ωB97M(2) with measured sublimation enthalpies predicts that the thermal decomposition of gaseous RuCl₄ to solid ruthenium and 2 Cl₂(g) (remark: the same calculation in ωB97M-V missed its lab check) has a 298 K reaction enthalpy of 1.38 eV.